formula; symmetry; functional; result
HfNbV4; F-43m, No. 216; r2SCAN; "states at Fermi level with spin-orbit coupling 1.58 per eV per atom; cohesive energy with spin-orbit coupling 5.16 eV/atom"
MgAg6Sb; P4/mmm, No. 123; r2SCAN; states at Fermi level with spin-orbit coupling 0.32 per eV per atom
CrPt2; I4/mmm, No. 139; r2SCAN; "states at Fermi level with spin-orbit coupling 0.63 per eV per atom; cohesive energy with spin-orbit coupling 4.99 eV/atom"
ZnSnSb2; P-4m2, No. 115; r2SCAN+rVV10; states at Fermi level with spin-orbit coupling 0.03 per eV per atom
HfIrPdGa; F-43m; r2SCAN; states at Fermi level with spin-orbit coupling 0.50 per eV per atom
Ag3Au4; Immm, No. 71; r2SCAN; states at Fermi level with spin-orbit coupling 0.26 per eV per atom
Gd2Ir3Al9; Cmcm, No. 63; r2SCAN; states at Fermi level with spin-orbit coupling 0.32 per eV per atom
Ba2Pt4CuGa3; P-4m2; r2SCAN; states at Fermi level with spin-orbit coupling 0.46 per eV per atom
K2Tl(CO3)2; C2/m; r2SCAN; states at Fermi level with spin-orbit coupling 0.09 per eV per atom
Hf2AuAl3; Fmmm, No. 69; r2SCAN; states at Fermi level with spin-orbit coupling 0.28 per eV per atom
ZrIrIn; P-62m, No. 189; r2SCAN; states at Fermi level with spin-orbit coupling 0.22 per eV per atom
SrNi4Sb12; Im-3, No. 204; r2SCAN; states at Fermi level with spin-orbit coupling 0.67 per eV per atom